tetragonal PtNiTi₂Ge₂ (space group P-4m2) | LDA (remark: doubtful: it includes the strain energy of another functional's geometry) | energy of mixing from TiPtGe and TiNiGe in the F-43m structure 21.57 meV/atom